Calculated properties

SrCaAuSb (strontium calcium gold antimonide) in F-43m by DFT-r2SCAN => electron band mass 0.17 m_0
hcp Ca by DFT-PBEsol (remark: doubtful) => Poisson's ratio (Hill) 0.286; vs expt.: Ca (Fm-3m): Poisson's ratio = 0.305
Mg2AgGaTe4 (magnesium silver gallium telluride) in I-42m by PET-OMAD-S (machine-learned potential) => mean atomic volume 32 A^3/atom
GdSnN (gadolinium tin nitride) in P4/nmm by MS-PBEl => density of states N(E) averaged over approximately E_F ± 0.2 eV 0.445 states/eV per atom, degree of spin polarisation around E_F 18.86 %, maximum site-projected spin moment 6.775 μB
Be2Hg4TeSe5 in Cm, -1.5% (001) biaxial strain by DFT-r2SCAN => minimum optical phonon frequency ω_min at the Γ point (imaginary modes negative) 24.33 cm^-1
TaWN2 (tantalum tungsten nitride) in Pmn2_1 by DFT-r2SCAN => calculated band gap E_g 0.0 eV
TiRuPtAl in F-43m by DFT-PBEsol (remark: without LO-TO splitting) => highest phonon wavenumber at q = 0 (without LO–TO splitting) 305 cm^-1
TiSn3S6Se2 in C2/m by rev-vdW-DF2 => mean atomic volume 24 A^3/atom